Zn2PbTe4 [Fmm2]; hybrid DFT (HSE06); calculated band gap 0.00 eV
monoclinic ordered BaMgAuSi1.5Ge0.5 [C2]; DFT (r2SCAN); energy of formation -0.52 eV per atom
orthorhombic ordered Sb2Se1.5Te1.5 [Immm], (1 0 0) slab, 8.5 Å slab; DFT (PBEsol) (remark: doubtful); work function 4.51 eV
Ge3C2 [Imm2]; DFT (r2SCAN); energy of formation 0.46 eV per atom